Q: What does hybrid DFT (HSE06) give for Si on Hf's site near the interface of HfO2 on Si(001) (6.2 Å into the amorphous HfO2 from interface 1, the upper (001) face of Si against HfO2, at a site bonded to 6 O) (remark: one site in one model; shallow levels aren't counted)?
A: The stable charge state throughout the Si band gap is 0.00 e.

Q: What does r2SCAN+rVV10//rev-vdW-DF2 give for the elementary step CH3CH2I* → CH2CH2I* + H* on Cl-covered Ru(0001) with 5.9 preadsorbed Cl atoms per nm² (1.02 nm² cell) (remark: the same calculation in rev-vdW-DF2 missed its lab check on clean surfaces' barriers; the barrier may be too high, as the path starts above the reactants' lowest state; any barrier to entering the layer is left out)?
A: The E_TS − E(gas-phase reactant) is -0.21 eV.

Task: estimate the HSE06 on r2SCAN geometries result for a Ga atom (neighbours O at 1.83, 1.88 and 1.94 Å; nearest metal Zn at 2.96 Å; 1.9 Å from the defect) with the most spin in its sphere at an O vacancy (charge +1; the missing O was bonded to 3 Ga; nearest metals Ga at 1.8 Å, Ga at 1.9 Å, Ga at 2.2 Å, Zn at 2.8 Å and Ga at 3.5 Å) in amorphous In-Ga-Zn oxide (In:Ga:Zn = 1:2:1) (remark: not checked against measurements; a learned potential made the glass; this method's Ga and In couplings were 30 to 70% too small in two measured radicals; the isotropic part lacks core polarization; this form is never the stable one in HSE06).
Answer: Ga-69 isotropic HFCC 2663 MHz, smallest-magnitude principal value of the ⁶⁹Ga hyperfine tensor 2580 MHz, ⁶⁹Ga hyperfine coupling A_yy (intermediate-magnitude principal value) 2583 MHz and ⁶⁹Ga hyperfine principal value (largest in magnitude) 2825 MHz

Task: estimate the DFT (PBEsol) result for Mo diffusion along the Rh(111)/Al-terminated α-Al2O3(0001) coincidence interface (matched at 3:1 surface cells, rotated by 30°, Al2O3 strained by -2.2% and -2.2%) (remark: the same calculation in r2SCAN missed its lab check; an idealized interface; the cell's two interfaces act on each other across the thin layer).
Answer: segregation energy from the Rh lattice interior, most stable bulk site as reference (negative = stable segregation) -0.29 eV

Task: estimate the DFT (r2SCAN) result for an O atom (bonded to 2 Ga and 1 Zn; 3.32 Å from the defect) at an O vacancy (charge +2; the missing O was bonded to 3 Ga and 1 Zn; nearest metals Ga at 1.9 Å, Ga at 2.3 Å, Zn at 2.5 Å, Ga at 2.8 Å and Ga at 3.0 Å) in amorphous Ga-Zn oxide (Ga:Zn = 5:1) (remark: such values missed their lab check; a learned potential made the glass; includes a lasting rearrangement of the glass).
Answer: nuclear quadrupole coupling constant C_Q of ¹⁷O 5.37 MHz and electric field gradient asymmetry parameter 0.56

Task: estimate the harmonic transition-state theory on optB88-vdW//rev-vdW-DF2 result for the reaction Hf(NH2)Br* + H* → Hf(NH2)* + HBr* on Hf/N-terminated HfN(100) (remark: the same calculation in rev-vdW-DF2 missed its lab check on barriers; freeing the products takes more than this barrier; the path's real top is probably higher; probably too high; only an estimate, as no saddle converged; a reactant or product has no intact minimum).
Answer: log10(k_f/s⁻¹) at 200 °C, per site at unit coverages -23.5, log10(k_f/s⁻¹) at 300 °C, per site at unit coverages -16.8 and log10(k_f/s⁻¹) at 400 °C, per site at unit coverages -12.2

Task: estimate the DFT (r2SCAN) result for one additional O atom incorporated in an amorphous Ni50Zr50 matrix (in one cell, at the most stable site, with nearby atoms Zr 2.09, Zr 2.13, Zr 2.13, Zr 2.14 Å away, without zero-point energy) (remark: not checked against measurements; a learned potential made the glass).
Answer: solution energy E_s per dissolved atom at the energetically preferred site, from O2 gas (spin S = 1) -5.27 eV

Task: estimate the RPBE on rescaled rev-vdW-DF2 geometries result for the CoSi(100) slab with one Pd atom substituted at the Si site 3.0 Å below its Co/Si-terminated surface (remark: the same calculation in rev-vdW-DF2 missed its lab check on pure metals).
Answer: solute segregation energy (zero at the corresponding site 4.4 Å deep, negative where this site is more stable) -0.05 eV

Task: estimate the r2SCAN+rVV10 result for a free-standing (100) film of 6 cation layers cut from cubic (fluorite, Fm-3m) CeO2 (with 1 HF taken up on each face per 29 Å² cell) (remark: not checked against measurements; sensitive to the arrangement of H; the k-mesh can miss a band edge).
Answer: E_vac − E_VBM averaged over both surfaces 7.58 eV, mean electron affinity of the two faces 5.41 eV and calculated electronic band gap (counting any surface states) 2.16 eV

Task: estimate the DFT (r2SCAN) result for an O atom (bonded to 2 In, 1 Ga and 1 Zn; 3.31 Å from the defect) at interstitial H (charge -1; as a hydroxyl; nearest metals Zn at 2.4 Å, Zn at 2.5 Å, In at 2.7 Å, In at 2.9 Å and In at 3.0 Å) in amorphous In-Ga-Zn-O (In:Ga:Zn = 2:1:2) (remark: such values missed their lab check; a learned potential made the glass; it may ionize in a larger cell; metals trap two of the electrons, and in HSE06 such forms are almost never as stable as charge +1; includes a lasting rearrangement of the glass).
Answer: nuclear quadrupole coupling constant C_Q of ¹⁷O -3.62 MHz and electric field gradient asymmetry parameter 0.50

Task: estimate the HSE06 on r2SCAN geometries result for an In atom (bonded to 6 O at 2.11 to 2.51 Å) in amorphous In-Zn oxide (In:Zn = 2:1) (defect-free, quenched sample 7) (remark: such values missed their lab check, which had only other elements; a learned potential made the glass; the sign means little, as η is near 1).
Answer: QCC C_Q for In-115 158 MHz

Task: estimate the optB88-vdW//rev-vdW-DF2 result for the reaction Al(acac)(CH3)2* → Al(acac)(CH3)* + CH3* on Al/Cu-terminated η2-CuAl(001) (axes b < c < a) (acac: acetylacetonate) (remark: this method puts whole depositions too far uphill).
Answer: ΔE of reaction with adsorbates at infinite separation -0.53 eV

Task: estimate the r2SCAN+rVV10 result for the band of the rock of CH3 bonded to O (mixed with the O-C stretch of CH3 bonded to O; 5 modes per cell) at the reacting site after the step O-H* + O-Hf(OMe)3* → (O)2Hf(OMe)2* + MeOH (earlier: Hf(OMe)4 monomer binds at O-H and loses OMe as MeOH) on OH-terminated amorphous SiO2 (4.1 OH nm⁻²) (1.5 nm² cell) (remark: one small patch, and a learned potential made the glass; the product may have lower forms).
Answer: relative contribution of the named vibration to the band 73 %

Task: estimate the binary-encounter-Bethe (BEB) theory on Hartree-Fock orbitals with an ωB97M-V threshold result for gaseous MnCp(CO)(N2) (name: carbonyl(cyclopentadienyl)(dinitrogen)manganese) (remark: not checked against measurements; a ground state's spin is unsure).
Answer: electron-impact total ionization cross section (TICS) at 50 eV 16.5 Å², electron-impact total ionization cross section (TICS) at 70 eV 18.1 Å², electron-impact total ionization cross section (TICS) at 100 eV 18.3 Å², electron-impact total ionization cross section (TICS) at 200 eV 15.3 Å², electron-impact total ionization cross section (TICS) at 500 eV 9.47 Å² and electron-impact total ionization cross section (TICS) at 1000 eV 5.87 Å²

Q: What does PBEsol ΔSCF on HSE06 geometries give for a Hf atom (bonded to 7 O at 2.07 to 2.30 Å; 4.0 Å into the amorphous HfO2 from the SiO2/HfO2 interface nearest the channel's upper face) in a stack of HfO2 with an interfacial layer of SiO2 on Si0.5Ge0.5(001) strained to match silicon (remark: atoms' shifts narrowly missed their lab check; one small model of the interface; the alloy is an ordered stand-in; a final state kept from drawing electrons into an empty level; the frozen core made Hf's shifts 21% too large in test molecules)?
A: The core-level shift (CLS) of Hf 4f from its mean binding energy at interior sites of the amorphous HfO2 is 0.07 eV, the initial-state ΔBE(Hf 4f) vs. mean line in the a-HfO2 interior is 0.07 eV and the ΔBE(Hf 4f) from final-state screening (vs. a-HfO2 interior average) is 0.00 eV.

Q: What does r2SCAN + T-matrix and Boltzmann transport give for substitutional zinc in cubic diamond (carbon) (neutral, 2 unpaired electrons, 1e20 defects/cm³) (remark: this method missed its lab check; leaves out scattering by the defect's spin or reorientation; rough, as its spin state depends on the k-points)?
A: The phonon thermal conductivity k_ph at room temperature for a Casimir length of 20 nm is 58.6 W m-1 K-1, the phonon thermal conductivity k_ph at room temperature for a Casimir length of 100 nm is 141 W m-1 K-1 and the phonon thermal conductivity k_ph at room temperature for a Casimir length of 1000 nm is 222 W m-1 K-1.